| crystal | case | theory | remark | result |
|---|---|---|---|---|
| water attack on GeH3-OH with Ge–O bond rupture under aqueous conditions | 3 further explicit waters, in pure water, associative path | PBE0-D3(BJ)/SMD//B3LYP-D4 | this method missed its lab check; in ωB97M-V/SMD it lies below a neighboring minimum, so is no barrier from that side | ΔG(separated reactants → TS1) for Ge-O formation with 2 H transfers at 25 °C 86.4 kJ/mol |
| Si-Si bond of the silicon cluster model SiH3-SiH3 undergoing oxidation by H2O2 in aqueous solution | 4 further explicit waters, etchant at 1 mol/L, multistep oxidation | ωB97M-V/SMD//B3LYP-D4 | this method missed its lab check; in ωB97M-V/SMD it lies below a neighboring minimum, so is no barrier from that side | ΔG(separated reactants → TS1) for Si-O formation with 2 H transfers at 25 °C 89.4 kJ/mol |
| the aqueous cleavage of the Ge-Ge bond of Ge(OGeH3)(GeH3)2-GeH3 (a cluster model of germanium under its native oxide) by F⁻ | 3 further explicit waters, etchant at 1 mol/L, direct path with no adduct | ωB97M-V/SMD//B3LYP-D4 | this method missed its lab check; no saddle was found, so a constrained structure stands in for it | free energy of activation for step 1 (Ge-Ge bond rupture with Ge-F bond formation) relative to the separate reactants at 25 °C 112.9 kJ/mol |
| F⁻-induced scission of the Y–O bond of Y(OH)2(H2O)-OSi(OH)3 (a model cluster for Y silicate) in water | 3 further explicit waters, etchant at 1 mol/L, a path on which the metal first binds the new group | LC-ωPBE-D3(BJ)/SMD//B3LYP-D4 | this method missed its lab check; includes the metal's uptake of water; the metal may hold too few waters; forms with a further bridge, which can be much lower, were left out | ΔG_TS1 relative to the sum of the isolated reactants (Y–F bond making, T = 25 °C) -5.0 kJ/mol; Gibbs free energy of the intermediate (bond intact, new non-water ligand on the metal) relative to the separated reactants at 25 °C -45.4 kJ/mol; ΔG of TS2 vs. separated reactants (Y–O cleavage, 25 °C) -11.5 kJ/mol; G_rel of the product complex (25 °C, reference: infinitely separated reactants) -36.8 kJ/mol |
| the aqueous cleavage of the Si-N bond of SiF2-NH in the ring SiF2NH(SiH2NH) (a cluster model of silicon nitride) by HF2⁻ | 3 further explicit waters, etchant at 1 mol/L, associative path | r²SCAN-D4/SMD//B3LYP-D4 | this method missed its lab check; in ωB97M-V/SMD it lies below a neighboring minimum, so is no barrier from that side | ΔG_TS1 relative to the sum of the isolated reactants (Si–F bond making, T = 25 °C) 22.6 kJ/mol |
| aqueous cleavage of the Sn-O bond of Sn(OH)3-OZn(OH)(H2O)2 (a cluster model of an oxide of In, Ga, Zn or Sn, such as IGZO or ITO) by HF | 3 further explicit waters, etchant at 1 mol/L, a path on which the metal first binds the new group | r²SCAN-D4/SMD//B3LYP-D4 | this method missed its lab check; includes the metal's uptake of water; the metal may hold too few waters; forms with a further bridge, which can be much lower, were left out | ΔG_TS1 relative to the sum of the isolated reactants (Sn–F bond making, T = 25 °C) -91.5 kJ/mol; Gibbs free energy of the intermediate (bond intact, new non-water ligand on the metal) relative to the separated reactants at 25 °C -142.0 kJ/mol; ΔG of TS2 vs. separated reactants (Sn–O cleavage, 25 °C) -80.4 kJ/mol; G_rel of the product complex (25 °C, reference: infinitely separated reactants) -119.6 kJ/mol |
| GeH(SiH3)(OH)-SiH3 + NH4⁺/F⁻ (aqueous Ge–Si cleavage, SiGe cluster model) | 3 further explicit waters, etchant at 1 mol/L, its parts already together, direct path with no adduct | r²SCAN-D4/SMD//B3LYP-D4 | this method missed its lab check; no saddle was found, so a constrained structure stands in for it | free energy ΔG at 25 °C of the first activated complex, in which Ge-F forms as Ge-Si breaks, taking the separated reactants as zero 135.9 kJ/mol |
| aqueous-phase scission of the titanium–oxygen bond in Ti(OH)3-OTi(OH)3 (a molecular model for TiO2) by H2SO4 | 3 further explicit waters, etchant at 1 mol/L, its parts already together, a path on which the metal first binds the new group | ωB97M-V/SMD//B3LYP-D4 | this method missed its lab check; no saddle was found, so a constrained structure stands in for it; includes the metal's uptake of water; the metal may hold too few waters; forms with a further bridge, which can be much lower, were left out | ΔG_TS1 relative to the sum of the isolated reactants (Ti–O bond making, T = 25 °C) -30.0 kJ/mol |